## SrSnNb₂O₈ (C2/m, no. 12)
HSE results
lowest zone-center optical phonon frequency (negative if imaginary): 76.05 cm⁻¹

## InGa₃AsSb₃ (Cm, no. 8)
HSE results
lowest zone-center optical phonon frequency (negative if imaginary): 37.69 cm⁻¹

## Mg₂Pd₃In (R3̄m, no. 166)
r²SCAN results
lowest zone-center optical phonon frequency (negative if imaginary): -42.46 cm⁻¹

## spinel Ni₂GeO₄, (001)-plane biaxial strain: -1%
PBEsol0 results
lowest zone-center optical phonon frequency (negative if imaginary): 172.6 cm⁻¹

## In₃BN₂P₂ (P4̄m2, no. 115), (001)-plane biaxial strain: -1.5%
PET-OMAD-S (machine-learned potential) results
lowest zone-center optical phonon frequency (negative if imaginary): 71.25 cm⁻¹

## ZrAgGa (C2/m, no. 12)
GGA-PBEsol results
lowest zone-center optical phonon frequency (negative if imaginary): 86.05 cm⁻¹
electron-phonon coupling parameter: 0.406
mean free path of electrons at 300 K: 4.483 nm

## Au₆BSn₂ (Fm3̄m, no. 225)
HSE results
lowest zone-center optical phonon frequency (negative if imaginary): 29.29 cm⁻¹

## AgSeO₄ (P1̄, no. 2), using the AgSO₄ cell parameters
MACE-MPA-0 (machine-learned potential) results
lowest zone-center optical phonon frequency (negative if imaginary): 57.92 cm⁻¹

## Ba2SeH2 (P-3m1)
BEEF-vdW results
lowest zone-center optical phonon frequency (negative if imaginary): 66.83 cm⁻¹

## HfTeCl₂ (R3m, no. 160)
HSE results
lowest zone-center optical phonon frequency (negative if imaginary): 90.78 cm⁻¹

## Ta₃NbCo₄Ge₄ (P4̄3m, no. 215), uniaxially strained by +0.5% along [110]
HSE results
lowest zone-center optical phonon frequency (negative if imaginary): 119.4 cm⁻¹

## CsPbO₆I (P312, no. 149), using the CsGeO₆I cell parameters
SevenNet-0 (machine-learned potential) results
lowest zone-center optical phonon frequency (negative if imaginary): 28.85 cm⁻¹